First-principles data

Cd1 K2 Se4 Si1 (space group I-42m) by BEEF-vdW → formation energy -0.9 eV per atom
Hg7 Sn1 (space group Fm-3m) by GAM → formation energy 0.2 eV per atom
Ga3SeS2 (space group P-1) by r2SCAN+rVV10 (remark: doubtful: it includes the strain energy of another functional's geometry) → formation energy -0.8 eV per atom
S1 Se2 Te1 Ti2 (space group P3m1) by r²SCAN (remark: doubtful: it includes the strain energy of another functional's geometry) → formation energy -1.2 eV per atom
Cu4 La3 Lu1 O4 (space group I4mm) by r2SCAN+D3(BJ) → formation energy -1.9 eV per atom
Cd2Hg4Se5S (space group Cm) by AM05 → formation energy -0.4 eV per atom
Ag1 F5 Rb2 (space group P4/mmm) by GGA-PBEsol → formation energy -2.0 eV per atom
Ca1 Ir2 O6 (space group P-31m) by GGA-PBEsol (remark: doubtful) → formation energy -1.3 eV per atom
Au2 Ba1 In1 (space group R-3m) by MS1 → formation energy -0.6 eV per atom
Au1 Co2 Hf1 (space group P4/mmm) by r2SCAN+rVV10 → formation energy -0.2 eV per atom
Zr2Pd3Ag (space group P4mm) by LAK → formation energy -0.5 eV per atom
Nb1 Ni1 Pt2 (space group I-4m2) by N12 → formation energy -0.6 eV per atom
Ag1 Pt3 (space group Pmmm) by r2SCAN-L → formation energy 0.0 eV per atom
S1 Te1 W1 (space group P-6m2) by vdW-DF3-opt2 → formation energy -0.4 eV per atom
Al1 As1 In2 P2 (space group P3m1) by SCAN (remark: doubtful: it includes the strain energy of another functional's geometry) → formation energy -0.4 eV per atom
Al1 Ba1 Ga1 Te4 (space group P-42m) by HSE → formation energy -1.0 eV per atom